HSE06 hybrid DFT predicts that the fluorine-germanium pair (F_i–Ge_Ga) in α-GaN (charge +1, spin 1/2, about C1 symmetry, nucleus: Ga with 4 N at 1.94 to 2.00 Å, 1.94 Å from the atom with the most spin) (remark: this charge is never the stable one) has a ⁶⁹Ga nuclear quadrupole coupling eQV_zz/h of -18.1 MHz, an asymmetry parameter η of 0.44, a spin density integrated over the atom's Voronoi cell of -0.007 electrons, a N_s↑ − N_s↓ in the atom's PAW sphere of -0.004 electrons, a site-projected net spin of p character (PAW sphere) of -0.010 electrons and an atomic d spin population ρ_d (PAW sphere) of 0.004 electrons.